DFT results

- Ba2CaS3 [P-3m1], on the lattice of Ba2SrS3: PET-OMAD-S (machine-learned potential) elastic stiffness coefficient c44 29.68 GPa, VRH Poisson's ratio 0.236, speed of sound (longitudinal, polycrystalline) 4.325 km/s, polycrystalline shear wave velocity 2.543 km/s, ΘD (elastic) 269.8 K
- Mn7Cr [I4/mmm]: MACE-MPA-0 (machine-learned potential) elastic stiffness coefficient c44 121.4 GPa, VRH Poisson's ratio 0.172, speed of sound (longitudinal, polycrystalline) 4.792 km/s, polycrystalline shear wave velocity 3.017 km/s, ΘD (elastic) 441.5 K
- trigonal GaAlPSb [P3m1]: DFT (PBEsol) elastic stiffness coefficient c44 27.47 GPa, VRH Poisson's ratio 0.275, empirically predicted hardness HV 4.955 GPa, speed of sound (longitudinal, polycrystalline) 5.003 km/s, polycrystalline shear wave velocity 2.788 km/s, ΘD (elastic) 318.1 K
- rhombohedral Ru4Si3Ge [R3]: MACE-MPA-0 (machine-learned potential) elastic stiffness coefficient c44 97.15 GPa, VRH Poisson's ratio 0.240, speed of sound (longitudinal, polycrystalline) 6.045 km/s, polycrystalline shear wave velocity 3.534 km/s, ΘD (elastic) 489.3 K
- hexagonal LiBa2CuAs2 [P-6m2]: PET-OMat-S (machine-learned potential) elastic stiffness coefficient c44 29.02 GPa, VRH Poisson's ratio 0.226, speed of sound (longitudinal, polycrystalline) 4.005 km/s, polycrystalline shear wave velocity 2.384 km/s, ΘD (elastic) 263.4 K
- Sr2CuNi3P4 [P-4m2]: PET-OMat-S (machine-learned potential) elastic stiffness coefficient c44 75.45 GPa, VRH Poisson's ratio 0.253, speed of sound (longitudinal, polycrystalline) 5.556 km/s, polycrystalline shear wave velocity 3.195 km/s, ΘD (elastic) 420.6 K
- Nb3MnO6 [P6322]: MACE-MPA-0 (machine-learned potential) elastic stiffness coefficient c44 12.60 GPa, VRH Poisson's ratio 0.319
- Zn2TiTe4 [I-42m]: PET-OMAD-S (machine-learned potential) elastic stiffness coefficient c44 13.80 GPa, VRH Poisson's ratio 0.301, speed of sound (longitudinal, polycrystalline) 2.764 km/s, polycrystalline shear wave velocity 1.476 km/s, ΘD (elastic) 158.2 K
- rhombohedral Cu6S5Se [R3m]: PET-OMAD-S (machine-learned potential) elastic stiffness coefficient c44 15.56 GPa, VRH Poisson's ratio 0.413, speed of sound (longitudinal, polycrystalline) 4.751 km/s, polycrystalline shear wave velocity 1.831 km/s, ΘD (elastic) 239.1 K
- PdNi5 [P-62m]: EAM (force field) elastic stiffness coefficient c44 46.87 GPa, VRH Poisson's ratio 0.324, speed of sound (longitudinal, polycrystalline) 5.005 km/s, polycrystalline shear wave velocity 2.552 km/s, ΘD (elastic) 374.6 K
- rhombohedral InGaMgSe4 [R3m]: DFT (PBEsol) elastic stiffness coefficient c44 12.11 GPa, VRH Poisson's ratio 0.340, speed of sound (longitudinal, polycrystalline) 3.657 km/s, polycrystalline shear wave velocity 1.802 km/s, ΘD (elastic) 205.3 K
- tetragonal Sn4SSe2Te [P4/mmm]: SG4 elastic stiffness coefficient c44 13.34 GPa, VRH Poisson's ratio 0.284, speed of sound (longitudinal, polycrystalline) 3.869 km/s, polycrystalline shear wave velocity 2.126 km/s, ΘD (elastic) 236.3 K
- tetragonal Sr6CSCl6 [P4/mmm]: DFT (r2SCAN) elastic stiffness coefficient c44 15.10 GPa, VRH Poisson's ratio 0.248, speed of sound (longitudinal, polycrystalline) 4.617 km/s, polycrystalline shear wave velocity 2.674 km/s, ΘD (elastic) 286.5 K
- tetragonal Co2Pt4AuNi [P4mm]: EAM (force field) elastic stiffness coefficient c44 67.18 GPa, VRH Poisson's ratio 0.390, speed of sound (longitudinal, polycrystalline) 4.017 km/s, polycrystalline shear wave velocity 1.704 km/s, ΘD (elastic) 240.3 K
- Cd5OS4 [I-4m2]: MACE-MPA-0 (machine-learned potential) elastic stiffness coefficient c44 21.56 GPa, VRH Poisson's ratio 0.384, speed of sound (longitudinal, polycrystalline) 3.968 km/s, polycrystalline shear wave velocity 1.721 km/s, ΘD (elastic) 200.5 K
- trigonal Co5Ru4Ni [P3m1]: MACE-MPA-0 (machine-learned potential) elastic stiffness coefficient c44 96.86 GPa, VRH Poisson's ratio 0.274, speed of sound (longitudinal, polycrystalline) 6.042 km/s, polycrystalline shear wave velocity 3.372 km/s, ΘD (elastic) 484.4 K
- tetragonal TaRu2RhAl2 [P4mm]: PET-OMat-S (machine-learned potential) elastic stiffness coefficient c44 92.18 GPa, VRH Poisson's ratio 0.296, speed of sound (longitudinal, polycrystalline) 5.660 km/s, polycrystalline shear wave velocity 3.045 km/s, ΘD (elastic) 414.8 K
- Lu3Ru2Al [P4/mmm]: PET-OMAD-S (machine-learned potential) elastic stiffness coefficient c44 55.02 GPa, VRH Poisson's ratio 0.282, speed of sound (longitudinal, polycrystalline) 3.949 km/s, polycrystalline shear wave velocity 2.175 km/s, ΘD (elastic) 270.6 K
- rhombohedral MgTi3Ir4 [R-3m]: SevenNet-0 (machine-learned potential) (remark: doubtful: the cell is unstable against strain in DFT) elastic stiffness coefficient c44 32.21 GPa, VRH Poisson's ratio 0.406, speed of sound (longitudinal, polycrystalline) 4.120 km/s, polycrystalline shear wave velocity 1.643 km/s, ΘD (elastic) 222.9 K
- PdTa2O6 [P42/mnm]: PET-OMat-S (machine-learned potential) elastic stiffness coefficient c44 53.50 GPa, VRH Poisson's ratio 0.334, speed of sound (longitudinal, polycrystalline) 5.800 km/s, polycrystalline shear wave velocity 2.896 km/s, ΘD (elastic) 417.8 K
- tetragonal Co5Ni3 [I-4m2]: MACE-MPA-0 (machine-learned potential) elastic stiffness coefficient c44 152.0 GPa, VRH Poisson's ratio 0.275, speed of sound (longitudinal, polycrystalline) 6.481 km/s, polycrystalline shear wave velocity 3.608 km/s, ΘD (elastic) 538.6 K
- KAgTlAlS4 [I-4]: PET-OMat-S (machine-learned potential) elastic stiffness coefficient c44 12.07 GPa, VRH Poisson's ratio 0.399, speed of sound (longitudinal, polycrystalline) 3.571 km/s, polycrystalline shear wave velocity 1.464 km/s, ΘD (elastic) 164.5 K
- tetragonal Ti4CrMoCo2 [P4/mmm]: PET-OMat-S (machine-learned potential) elastic stiffness coefficient c44 53.39 GPa, VRH Poisson's ratio 0.332, speed of sound (longitudinal, polycrystalline) 5.877 km/s, polycrystalline shear wave velocity 2.946 km/s, ΘD (elastic) 407.3 K
- W2Cu5Pt7Pd2 [I-42m]: PET-OMat-S (machine-learned potential) elastic stiffness coefficient c44 77.46 GPa, VRH Poisson's ratio 0.372, speed of sound (longitudinal, polycrystalline) 4.258 km/s, polycrystalline shear wave velocity 1.923 km/s, ΘD (elastic) 264.7 K
- hexagonal TiV2AlC2 [P6_3/mmc]: MACE-MPA-0 (machine-learned potential) elastic stiffness coefficient c44 147.0 GPa, VRH Poisson's ratio 0.237, speed of sound (longitudinal, polycrystalline) 8.924 km/s, polycrystalline shear wave velocity 5.238 km/s, ΘD (elastic) 769.6 K
- Hf4TiBN4 [I4/m]: MACE-MPA-0 (machine-learned potential) elastic stiffness coefficient c44 146.5 GPa, VRH Poisson's ratio 0.246, speed of sound (longitudinal, polycrystalline) 6.351 km/s, polycrystalline shear wave velocity 3.688 km/s, ΘD (elastic) 538.0 K
- In5C3N [P63mc]: DFT (r2SCAN) elastic stiffness coefficient c44 53.02 GPa, VRH Poisson's ratio 0.289, speed of sound (longitudinal, polycrystalline) 5.199 km/s, polycrystalline shear wave velocity 2.831 km/s, ΘD (elastic) 367.4 K
- benitoite-type BaSi4O9: rigid-ion Morse (force field) elastic stiffness coefficient c44 30.09 GPa, VRH Poisson's ratio 0.319, speed of sound (longitudinal, polycrystalline) 7.349 km/s, polycrystalline shear wave velocity 3.790 km/s, ΘD (elastic) 538.3 K
- RuPdAs [F-43m]: hybrid DFT (HSE06) elastic stiffness coefficient c44 60.21 GPa, VRH Poisson's ratio 0.327, speed of sound (longitudinal, polycrystalline) 5.567 km/s, polycrystalline shear wave velocity 2.822 km/s, ΘD (elastic) 377.6 K
- rhombohedral NaFeSb2O6 [R3]: PET-OMat-S (machine-learned potential) (remark: not the ground state) elastic stiffness coefficient c44 31.15 GPa, VRH Poisson's ratio 0.179, speed of sound (longitudinal, polycrystalline) 4.250 km/s, polycrystalline shear wave velocity 2.658 km/s, ΘD (elastic) 362.1 K
- tetragonal AgGa3As2Te2 [P-4m2]: PET-MAD-S 1.6 (machine-learned potential) elastic stiffness coefficient c44 27.90 GPa, VRH Poisson's ratio 0.298, speed of sound (longitudinal, polycrystalline) 3.902 km/s, polycrystalline shear wave velocity 2.094 km/s, ΘD (elastic) 233.1 K
- tetragonal Ta5Pd2 [I4/mmm]: PET-MAD-S 1.6 (machine-learned potential) elastic stiffness coefficient c44 79.65 GPa, VRH Poisson's ratio 0.363